Compound & Space group & System & Theory & Remark & Result \\
\hline
CoCr$_{2}$ & I4/mmm, no. 139 & Rh at the Co position, 1/9 substitution & DFT-r2SCAN & - & mean density of states in a window of roughly ±0.4 eV centred on E$_{F}$ 0.832 states/eV per atom \\
ordered InP$_{0.5}$Sb$_{0.5}$ & I$\bar{4}$2d, no. 122 & (1 1 0) face, film thickness 6.6 Å & HISS & doubtful: it includes the strain energy of another functional's geometry & surface energy 0.63 J m⁻² \\
Ag$_{4}$Se$_{4}$Si & Cm, no. 8 & (0 1 0) face, film thickness 4.4 Å & HISS & - & ionisation energy 6.01 eV \\
ordered Ta$_{0.75}$Nb$_{0.25}$Ni$_{4}$Al & P$\bar{4}$3m, no. 215 & - & DFT-HSE06 & - & atomic volume 12.1 Å3/atom \\
AlAs$_{2}$Ga$_{4}$N$_{3}$ & P1, no. 1 & - & PET-OMat-S+D3(BJ) (machine-learned potential) & - & VRH shear modulus G 69.89 GPa; Hill-averaged Young's modulus 174.4 GPa; largest normal-mode wavenumber at the simulation cell's Brillouin-zone center 609.9 cm⁻¹; ΔE$_{mix}$ vs. C2 Al$_{5}$N$_{3}$As$_{2}$ and C2 Ga$_{5}$N$_{3}$As$_{2}$ -19.53 meV atom⁻¹; Poisson's ratio ν$_{H}$ in the Hill approximation 0.248; calculated Vickers hardness (empirical relation) 10.55 GPa \\
CaO$_{6}$SnTe & P312, no. 149 & - & DFT-PBEsol & without LO-TO splitting & highest optical phonon frequency at Γ 661 cm⁻¹ \\
MgTe$_{4}$Y$_{2}$ & I4$_{1}$/amd, no. 141 & Bi at the Mg position, 1/4 substitution & DFT-HSE06 & doubtful: it includes the strain energy of another functional's geometry & energy of substitution 3.09 eV \\
MoS$_{3}$Se$_{5}$W$_{2}$Zr & Pm, no. 6 & - & HSE06+D3(BJ) & doubtful: it includes the strain energy of another functional's geometry & ΔE$_{mix}$ vs. Pmm2 ZrW$_{2}$MoS$_{8}$ and Pmm2 ZrW$_{2}$MoSe$_{8}$ 13.12 meV atom⁻¹ \\